* InGaZnO$_4$ (amorphous, quench rate = 3 K/ps), O atom (bonded to 1 In, 1 Ga and 2 Zn; 2.79 Å from the defect) at interstitial H (charge -1; as H on metal; nearest metals Zn at 1.7 Å, In at 1.8 Å, In at 2.8 Å, Ga at 3.3 Å and Zn at 3.5 Å): r2SCAN meta-GGA (remark: not checked against measurements; a learned potential made the glass; usually not the lowest form at this charge; without the cell's charged background, about 0.2 eV higher per unit of positive charge; with the core hole its sign may differ) initial-state contribution to the O 1s binding energy shift from the average over O atoms in the defect-free film -0.20 eV, O 1s binding energy shift without final-state effects, relative to the same atom in the absence of the defect -0.38 eV
* amorphous indium gallium zinc oxide with an atomic ratio of In:Ga:Zn = 2:1:1, O atom (bonded to 2 Ga and 1 Zn; 2.66 Å from the defect) at interstitial H (charge -1; as H on metal; nearest metals Ga at 1.7 Å, Ga at 1.7 Å, Ga at 2.8 Å, Ga at 3.1 Å and Zn at 3.3 Å): r2SCAN meta-GGA (remark: not checked against measurements; a learned potential made the glass; usually not the lowest form at this charge; without the cell's charged background, about 0.2 eV higher per unit of positive charge; with the core hole its sign may differ) initial-state contribution to the O 1s binding energy shift from the average over O atoms in the defect-free film -0.19 eV, O 1s binding energy shift without final-state effects, relative to the same atom in the absence of the defect 0.15 eV
* amorphous indium gallium zinc oxide with an atomic ratio of In:Ga:Zn = 4:2:3, O atom (bonded to 2 In and 2 Ga; 2.81 Å from the defect) at an O vacancy (charge +2; the missing O was bonded to 2 In and 2 Ga; nearest metals Ga at 2.3 Å, In at 2.3 Å, Ga at 2.6 Å, In at 2.6 Å and In at 3.4 Å): r2SCAN meta-GGA (remark: not checked against measurements; a learned potential made the glass; without the cell's charged background, about 0.2 eV higher per unit of positive charge; with the core hole its sign may differ) initial-state contribution to the O 1s binding energy shift from the average over O atoms in the defect-free film 0.44 eV, O 1s binding energy shift without final-state effects, relative to the same atom in the absence of the defect 0.17 eV
* amorphous In-Zn-O with In:Zn = 2:1, O atom (bonded to 2 In and 2 Zn; 1.88 Å from the defect) at an O vacancy (charge +2; the missing O was bonded to 3 In and 1 Zn; nearest metals Zn at 1.9 Å, In at 2.1 Å, In at 2.4 Å, In at 2.9 Å and In at 3.3 Å): r2SCAN meta-GGA (remark: not checked against measurements; a learned potential made the glass; includes a lasting rearrangement of the glass; without the cell's charged background, about 0.2 eV higher per unit of positive charge; with the core hole its sign may differ) initial-state contribution to the O 1s binding energy shift from the average over O atoms in the defect-free film 0.03 eV, O 1s binding energy shift without final-state effects, relative to the same atom in the absence of the defect 0.21 eV
* amorphous indium gallium zinc oxide with an atomic ratio of In:Ga:Zn = 10:1:1, O atom (neighbours In at 2.06 Å (which has 4 O), In at 2.20 Å (6 O), In at 2.20 Å (6 O), In at 2.42 Å (5 O); 2.83 Å from the defect) at an O vacancy (charge 0; the missing O was bonded to 2 In and 1 Ga; nearest metals Ga at 1.8 Å, In at 2.1 Å, In at 2.6 Å, In at 3.1 Å and In at 3.2 Å): r2SCAN meta-GGA (remark: not checked against measurements; a learned potential made the glass; it may ionize in a larger cell; with the core hole its sign may differ) initial-state contribution to the O 1s binding energy shift from the average over O atoms in the defect-free film 0.66 eV, O 1s binding energy shift without final-state effects, relative to the same atom in the absence of the defect 0.21 eV
* amorphous indium gallium zinc oxide with an atomic ratio of In:Ga:Zn = 2:2:1, O atom (bonded to 2 In and 1 Ga; 2.80 Å from the defect) at interstitial H (charge -1; as H on metal; nearest metals In at 1.8 Å, Ga at 2.7 Å, In at 2.9 Å, Ga at 3.3 Å and Ga at 3.7 Å): r2SCAN meta-GGA (remark: not checked against measurements; a learned potential made the glass; usually not the lowest form at this charge; includes a lasting rearrangement of the glass; without the cell's charged background, about 0.2 eV higher per unit of positive charge; with the core hole its sign may differ) initial-state contribution to the O 1s binding energy shift from the average over O atoms in the defect-free film -0.42 eV, O 1s binding energy shift without final-state effects, relative to the same atom in the absence of the defect -0.14 eV
* amorphous In-Ga-Zn oxide (In:Ga:Zn = 1:1:2), O atom (bonded to 2 Ga and 1 Zn; 3.36 Å from the defect) at interstitial H (charge -1; as H on metal; nearest metals Zn at 1.7 Å, Zn at 1.7 Å, Ga at 2.5 Å, Zn at 3.0 Å and Ga at 3.2 Å): r2SCAN meta-GGA (remark: not checked against measurements; a learned potential made the glass; usually not the lowest form at this charge; without the cell's charged background, about 0.2 eV higher per unit of positive charge; with the core hole its sign may differ) initial-state contribution to the O 1s binding energy shift from the average over O atoms in the defect-free film 0.16 eV, O 1s binding energy shift without final-state effects, relative to the same atom in the absence of the defect 0.01 eV
* amorphous Ga-Zn oxide (Ga:Zn = 5:1), O atom (bonded to 2 Ga and 1 Zn; 2.84 Å from the defect) at an O vacancy holding one H (charge +1; as H on metal; the missing O was bonded to 3 Ga; nearest metals Ga at 2.0 Å, Ga at 2.4 Å, Ga at 2.5 Å, Ga at 3.1 Å and Zn at 3.5 Å): r2SCAN meta-GGA (remark: not checked against measurements; a learned potential made the glass; without the cell's charged background, about 0.2 eV higher per unit of positive charge; with the core hole its sign may differ) initial-state contribution to the O 1s binding energy shift from the average over O atoms in the defect-free film 0.21 eV, O 1s binding energy shift without final-state effects, relative to the same atom in the absence of the defect 0.32 eV
* amorphous indium gallium zinc oxide with an atomic ratio of In:Ga:Zn = 1:1:4, O atom (bonded to 1 Ga and 2 Zn; 3.57 Å from the defect) at interstitial H (charge -1; as a hydroxyl; nearest metals Zn at 2.4 Å, Zn at 2.6 Å, Zn at 2.6 Å, Ga at 2.7 Å and In at 2.7 Å): r2SCAN meta-GGA (remark: not checked against measurements; a learned potential made the glass; the structure isn't a minimum in HSE06; it may ionize in a larger cell; metals trap two of the electrons, and in HSE06 such forms are almost never as stable as charge +1; without the cell's charged background, about 0.2 eV higher per unit of positive charge; with the core hole its sign may differ) initial-state contribution to the O 1s binding energy shift from the average over O atoms in the defect-free film -0.19 eV, O 1s binding energy shift without final-state effects, relative to the same atom in the absence of the defect 0.28 eV
* amorphous indium gallium zinc oxide with an atomic ratio of In:Ga:Zn = 5:1:3, O atom (bonded to 1 In, 1 Ga and 2 Zn; 3.16 Å from the defect) at interstitial H (charge -1; as a hydroxyl; nearest metals Zn at 2.7 Å, In at 2.8 Å, In at 2.8 Å, In at 2.8 Å and Zn at 2.9 Å): r2SCAN meta-GGA (remark: not checked against measurements; a learned potential made the glass; it may ionize in a larger cell; metals trap two of the electrons, and in HSE06 such forms are almost never as stable as charge +1; includes a lasting rearrangement of the glass; without the cell's charged background, about 0.2 eV higher per unit of positive charge; with the core hole its sign may differ) initial-state contribution to the O 1s binding energy shift from the average over O atoms in the defect-free film 0.54 eV, O 1s binding energy shift without final-state effects, relative to the same atom in the absence of the defect 0.37 eV
* amorphous indium gallium zinc oxide with an atomic ratio of In:Ga:Zn = 2:1:3, O atom (bonded to 2 In and 1 Zn; 3.51 Å from the defect) at interstitial H (charge +1; as a hydroxyl; nearest metals In at 2.3 Å, Zn at 2.5 Å, In at 2.6 Å, Zn at 3.0 Å and In at 3.1 Å): r2SCAN meta-GGA (remark: not checked against measurements; a learned potential made the glass; without the cell's charged background, about 0.2 eV higher per unit of positive charge; with the core hole its sign may differ) initial-state contribution to the O 1s binding energy shift from the average over O atoms in the defect-free film -0.30 eV, O 1s binding energy shift without final-state effects, relative to the same atom in the absence of the defect 0.05 eV
* amorphous In-Zn oxide (In:Zn = 1:5), O atom (bonded to 1 In and 2 Zn; to 1 In and 3 Zn without the defect; 3.56 Å from the defect) at an O vacancy holding two H (charge 0; as two H on metals; the missing O was bonded to 3 In; nearest metals In at 2.0 Å, In at 2.3 Å, In at 2.8 Å, Zn at 3.5 Å and Zn at 3.6 Å): r2SCAN meta-GGA (remark: not checked against measurements; a learned potential made the glass; with the core hole its sign may differ) initial-state contribution to the O 1s binding energy shift from the average over O atoms in the defect-free film -0.12 eV, O 1s binding energy shift without final-state effects, relative to the same atom in the absence of the defect -0.06 eV
* amorphous In$_2$O$_3$ (a-In$_2$O$_3$), O atom (bonded to 4 In; 2.60 Å from the defect) at interstitial H (charge -1; as H on metal; nearest metals In at 1.8 Å, In at 1.9 Å, In at 3.2 Å, In at 3.3 Å and In at 3.4 Å): r2SCAN meta-GGA (remark: not checked against measurements; a learned potential made the glass; usually not the lowest form at this charge; includes a lasting rearrangement of the glass; without the cell's charged background, about 0.2 eV higher per unit of positive charge; with the core hole its sign may differ) initial-state contribution to the O 1s binding energy shift from the average over O atoms in the defect-free film 0.27 eV, O 1s binding energy shift without final-state effects, relative to the same atom in the absence of the defect 0.03 eV
* amorphous In-Ga-Zn oxide (In:Ga:Zn = 3:1:1), O atom (bonded to 3 In and 1 Zn; 3.58 Å from the defect) at interstitial H (charge -1; as a hydroxyl; nearest metals Zn at 2.5 Å, Ga at 2.5 Å, Zn at 2.5 Å, In at 2.6 Å and In at 2.8 Å): r2SCAN meta-GGA (remark: not checked against measurements; a learned potential made the glass; it may ionize in a larger cell; metals trap two of the electrons, and in HSE06 such forms are almost never as stable as charge +1; includes a lasting rearrangement of the glass; without the cell's charged background, about 0.2 eV higher per unit of positive charge; with the core hole its sign may differ) initial-state contribution to the O 1s binding energy shift from the average over O atoms in the defect-free film 0.03 eV, O 1s binding energy shift without final-state effects, relative to the same atom in the absence of the defect -0.21 eV
* amorphous indium gallium zinc oxide with an atomic ratio of In:Ga:Zn = 1:2:1, O atom (bonded to 2 In, 1 Ga and 1 Zn; 3.13 Å from the defect) at an O vacancy (charge +2; the missing O was bonded to 1 In and 2 Ga; nearest metals In at 1.8 Å, Ga at 2.1 Å, Ga at 2.9 Å, Zn at 3.2 Å and Ga at 3.3 Å): r2SCAN meta-GGA (remark: not checked against measurements; a learned potential made the glass; without the cell's charged background, about 0.2 eV higher per unit of positive charge; with the core hole its sign may differ) initial-state contribution to the O 1s binding energy shift from the average over O atoms in the defect-free film 0.12 eV, O 1s binding energy shift without final-state effects, relative to the same atom in the absence of the defect -0.11 eV
* amorphous indium gallium zinc oxide with an atomic ratio of In:Ga:Zn = 5:1:6, O atom (bonded to 1 In and 2 Zn; to 2 In and 2 Zn without the defect; 3.41 Å from the defect) at interstitial H (charge -1; as H on metal; nearest metals Zn at 1.6 Å, Zn at 1.7 Å, In at 2.7 Å, In at 3.4 Å and Ga at 3.6 Å): r2SCAN meta-GGA (remark: not checked against measurements; a learned potential made the glass; usually not the lowest form at this charge; includes a lasting rearrangement of the glass; without the cell's charged background, about 0.2 eV higher per unit of positive charge; with the core hole its sign may differ) initial-state contribution to the O 1s binding energy shift from the average over O atoms in the defect-free film -0.49 eV, O 1s binding energy shift without final-state effects, relative to the same atom in the absence of the defect -0.35 eV